DFT results

Task: estimate the DD-r²SCAN result for the Sb_{Si}–Au_{Si} complex in diamond cubic silicon (net spin moment: 1 μB for charge +1, 2 μB for charge 0) (remark: the spin is unsure).
Answer: total mass-weighted distortion ΔQ (+1/0) 1.77 amu^½ Å and max. atomic displacement, +1/0 0.11 angstrom

Q: What does HSE give for near-interface oxygen vacancy in a-Al2O3/a-InGaZn4O7 (interface 2, depth 1.4 Å into a-InGaZn4O7, CN(In) = 2, CN(Zn) = 2) (remark: one site in one model; the glass itself may hold the carrier; not converged with the cell's size; a lower structure may be missing; this method missed its lab check; includes rebonding)?
A: The mass-weighted distortion ΔQ (+2/0) is 13.6 amu^½ Å.

Task: estimate the r²SCAN result for C_{i} in monoclinic hafnium dioxide (P2_1/c) (total spin moment of 1 μB in the +3 charge state and 0 μB in the +2 charge state, with a metastable structure in the +3 charge state) (remark: one charge is never the lowest (negative U)).
Answer: total mass-weighted distortion ΔQ (+3/+2) 2.81 amu^½ Å and max. atomic displacement, +3/+2 0.15 angstrom

Task: estimate the HISS result for interstitial Au in β-Si3N4 (P63/m) (net spin 0 μB at charge +1 and 1 μB at charge 0).
Answer: total mass-weighted distortion ΔQ (+1/0) 1.36 amu^½ Å and max. atomic displacement, +1/0 0.17 angstrom

Q: What does HISS give for Ge on N's site in wurtzite GaN (P63mc) (net spin 2 μB at charge +3 and 3 μB at charge +2) (remark: one charge is never the lowest (negative U); the same atoms are lower as another defect; the spin is unsure)?
A: The total mass-weighted distortion ΔQ (+3/+2) is 8.20 amu^½ Å and the max. atomic displacement, +3/+2 is 0.71 angstrom.

Task: estimate the HSE result for an O vacancy near the interface of SiO2 on the polar faces of 4H-SiC (in a-SiO2 0.9 Å from interface 1, the Si-face 4H-SiC(0001)/a-SiO2 interface, site bound to 2 Si) (remark: one site in one model; this method missed its lab check; includes rebonding).
Answer: mass-weighted distortion ΔQ (+2/0) 10.3 amu^½ Å

Q: What does DD-r²SCAN give for Os on Al's site in alpha-Al2O3 (R-3c) (net spin 2 μB at charge +3 and 3 μB at charge +2)?
A: The total mass-weighted distortion ΔQ (+3/+2) is 1.16 amu^½ Å and the max. atomic displacement, +3/+2 is 0.13 angstrom.

Task: estimate the HSE result for near-interface oxygen vacancy in a-HfO2/a-InGaZn4O7 (interface 1, depth 5.5 Å into a-InGaZn4O7, CN(In) = 1, CN(Zn) = 3) (remark: one site in one model; the glass itself may hold the carrier; a nearby site is lower; a lower state of another sort isn't counted; not converged with the cell's size; a lower structure may be missing; this method missed its lab check; includes rebonding).
Answer: mass-weighted distortion ΔQ (+2/0) 21.3 amu^½ Å

Task: estimate the DD-r²SCAN result for interstitial N in β-Ga2O3 (C2/m) (net spin 1 μB at charge +4 and 0 μB at charge +3) (remark: the same atoms are lower as another defect).
Answer: total mass-weighted distortion ΔQ (+4/+3) 2.87 amu^½ Å and max. atomic displacement, +4/+3 0.21 angstrom

Q: What does HSE give for interstitial H near the interface of amorphous Al2O3 on amorphous InGaZnO4 (1.7 Å into the amorphous InGaZnO4 from interface 2, bonded to 1 O at charge +1, bonded to 1 In at charge -1) (remark: one site in one model; one charge is only metastable; the glass itself may hold the carrier; this method missed its lab check; includes rebonding)?
A: The mass-weighted distortion ΔQ (+1/-1) is 20.8 amu^½ Å.

Q: What does DD-r²SCAN give for the H_{i}–Sn_{Ge} complex in alpha-germanium (total spin moment of 0 μB in the +1 charge state and 1 μB in the 0 charge state, with a metastable structure in the +1 charge state) (remark: one charge is never the lowest (negative U); the pair isn't bound at some charges; one charge would lose its carrier to a band)?
A: The total mass-weighted distortion ΔQ (+1/0) is 1.55 amu^½ Å and the max. atomic displacement, +1/0 is 0.09 angstrom.

Q: What does HSE give for Li on Zn's site next to a vacancy of In in InGaZnO4 (P2/m) (with its cations ordered, on the In site with 6 O neighbours at a mean 2.19 Å, net spin 3 μB at charge +1 and 2 μB at charge 0) (remark: the same atoms are lower as another defect)?
A: The total mass-weighted distortion ΔQ (+1/0) is 3.04 amu^½ Å and the max. atomic displacement, +1/0 is 0.19 angstrom.